Simulation summary

With BLYP, we obtain for neutral H at an interstitial site in trigonal AuBi2Zr6 in P31m, no. 157 (27-site supercell) a N(E) within ~0.4 eV of EF of 0.750 states/eV per atom.